Calculated properties

HISS predicts that the ordered CdS₀.₆Se₀.₂Te₀.₂(010) surface (space group Imm2) (4.3 Å thick film) has a valence band maximum below the vacuum level of 5.99 eV.
GGA-PBEsol gives the Fr₂SnI₄(100) surface (space group I4/mmm) (6.1 Å thick film) a valence band maximum below the vacuum level of 4.69 eV.
HSE gives the BaTlAs(112̄0) surface (space group P3m1) (9.2 Å thick film) a valence band maximum below the vacuum level of 3.60 eV.
HSE predicts that the Li₃Ba₂TaN₄(001) surface (space group C2/c) (19.2 Å thick film) has a valence band maximum below the vacuum level of 3.44 eV.
HSE gives the BaSrZnP₂(110) surface (space group Cmc2₁) (8.2 Å thick film) a valence band maximum below the vacuum level of 3.18 eV.
HSE gives the CsGeSbBr₆(112̄0) surface (space group P312) (3.6 Å thick film) a valence band maximum below the vacuum level of 6.41 eV.
GGA-PBEsol predicts that the LuHOSe(100) surface (space group P2₁/m) (10.1 Å thick film) has a valence band maximum below the vacuum level of 5.17 eV.
HSE06+D3 gives a 2D form of ordered ZrSnS₃.₅Se₀.₅ (space group Pm) (2 monolayers) (remark: doubtful) a valence band maximum below the vacuum level of 7.08 eV.
TASK predicts that the (100) surface of MgHgS2 (space group Pna21) (10.6 Å film) has a valence band maximum below the vacuum level of 6.30 eV.
DFT-LDA predicts that a 2D form of WSSe (space group Pnnm) (2 monolayers) has a valence band maximum below the vacuum level of 5.37 eV.
r²SCAN gives the K₂PtH₄(100) surface (space group P4₂/mnm) (5.6 Å thick film) a valence band maximum below the vacuum level of 4.91 eV.
HSE12s gives a 2D form of CdBr₂ (cadmium bromide) (space group R3̄m) (2 monolayers) a valence band maximum below the vacuum level of 8.21 eV.
HISS gives the InGa₄NAs₄(112̄0) surface (space group R3m) (7.8 Å thick film) a valence band maximum below the vacuum level of 5.79 eV.
WC gives a (001) film of BaMgS2 (about 9 Å thick (on the ordered crystal's own axes), with Pb for the outermost Ba) a valence band maximum below the vacuum level of 5.36 eV.
HSE gives the (100) surface of Mg2SnSiAs4 (space group I-4) (6.0 Å film) a valence band maximum below the vacuum level of 5.31 eV.
MS0 gives the Rb₃RhH₆(110) surface (space group Fm3̄m) (6.1 Å thick film) a valence band maximum below the vacuum level of 3.38 eV.
r²SCAN gives the Li₂PbGeSe₄(100) surface (space group I4̄2m) (6.8 Å thick film) a valence band maximum below the vacuum level of 6.29 eV.
r²SCAN predicts that the Ag₂PbMnCl₆(101̄0) surface (space group R3̄) (7.7 Å thick film) has a valence band maximum below the vacuum level of 6.60 eV.
HISS predicts that the ordered Rb₀.₅K₂.₅P(112̄0) surface (space group P3m1) (14.1 Å thick film) has a valence band maximum below the vacuum level of 2.34 eV.
HSE gives the K₂NaNbSe₄(100) surface (space group I4̄2m) (12.0 Å thick film) a valence band maximum below the vacuum level of 6.15 eV.
r²SCAN predicts that the Mg₂HfO₄(010) surface (space group C2/m) (8.2 Å thick film) has a valence band maximum below the vacuum level of 4.55 eV.
HISS gives a 2D form of 14H polytype of lead iodide (3 monolayers) a valence band maximum below the vacuum level of 7.02 eV.
DFT-LDA predicts that a 2D form of Sn₂GeS₂Se₄ (space group C2/m) (2 monolayers) has a valence band maximum below the vacuum level of 6.10 eV.
HSE predicts that the Ag₂GaBO₄(100) surface (space group I4̄) (9.7 Å thick film) has a valence band maximum below the vacuum level of 6.00 eV.
GGA-PBEsol gives the Cu₂HgSiSSe₃(010) surface (space group Cm) (4.0 Å thick film) a valence band maximum below the vacuum level of 5.55 eV.
r2SCAN+D3(BJ) gives the Rb₂NaRuF₆(110) surface (space group Fm3̄m) (9.0 Å thick film) a valence band maximum below the vacuum level of 4.38 eV.
PBEsol+SOC gives the BaCuCrTe₃(010) surface (space group P2₁/m) (4.2 Å thick film) a valence band maximum below the vacuum level of 4.53 eV.
MS1 gives a 2D form of MgVI₄ (space group P2/m) (2 monolayers) a valence band maximum below the vacuum level of 5.29 eV.
GGA-PBEsol predicts that a 2D form of Hf₂TiS₄Se₂ has a valence band maximum below the vacuum level of 5.66 eV.
HISS predicts that the (010) surface of Sr2SiO4 (space group Fddd) (10.2 Å film) has a valence band maximum below the vacuum level of 6.45 eV.
GGA-PBEsol predicts that the ordered Cd₀.₈Zn₀.₂Se₀.₄Te₀.₆(112̄0) surface (space group R3m) (8.8 Å thick film) has a valence band maximum below the vacuum level of 5.44 eV.
rVV10 predicts that a sheet of NbS2Br2 (space group C2/m) (1 layer) has a valence band maximum below the vacuum level of 5.74 eV.